Calculated properties

| Compound | Symmetry | System | measured | Theory | Remark | Result |
|---|---|---|---|---|---|---|
| FeTaSe4 | Cm | isolated sheet, 2 layers | - | r²SCAN+rVV10 | doubtful | workfunction 5.04 eV |
| ordered SnSi1.5Ge0.5N4 | Pm | neutral Sn interstitial, 28-atom cell | - | AM05 | - | calculated widest band gap in the vicinity of the Fermi level 0.870 eV; calculated E_LUMO − E_HOMO 0.870 eV |
| wurtzite boron nitride | - | - | BN (hexagonal, P63/mmc): band gap = 5.9 eV (direct) | PBEsol | - | calculated band gap E_g 4.99 eV |
| In2NP (11-20) | P3m1 | 5.8 Å film | - | HSE06 | - | calculated direct band gap 1.478 eV |